Calculated properties

With vdW-DF2, we obtain for CdGeBr4 (C2/m, #12) a calculated bandgap of 2.2 eV.

Calculations on SrPbCu2Sb2 (P-3m1) with DFT-r2SCAN yield a calculated bandgap of 0.0 eV.

Calculations on luzonite-type In0.25Ga0.75P with DFT-r2SCAN yield a cell volume per atom of 22 A^3/atom.

Calculations on CsMg4P2As (P4/mmm, #123) with SevenNet-0+D3(BJ) (machine-learned potential) yield a formation enthalpy of -0.6 eV per atom.

With DFT-r2SCAN, we obtain for the strontium nickel silicide SrNi2Si2 (I4/mmm, #139) (-3.6% biaxial strain in the (001) plane) a cell volume per atom of 16 A^3/atom.

Calculations on Mg4TeSe3 (Pm-3m) (-1% biaxial strain in the (111) plane) with DFT-PBEsol yield an E_strain of 1.788 meV per atom and a half-trace of the in-plane stress tensor (compression negative) of -1.296 GPa.

With DFT-PBEsol, we obtain for Li7O2I3 (I4/mmm, #139) (on the lattice of Li7O2Br3) an avg. NN distance rNN of 2.118 Å and a mean distance between the I site and its first-shell neighbors of 2.808 Å.

Calculations on intermetallic YRuIr (Imma, #74) (-1.5% biaxial strain in the (001) plane) with DFT-HSE06 yield an average DOS within approximately ±0.2 eV of the Fermi level of 0.703 states/eV per atom, an E_strain of 4.375 meV per atom and a half-trace of the in-plane stress tensor (compression negative) of -2.808 GPa.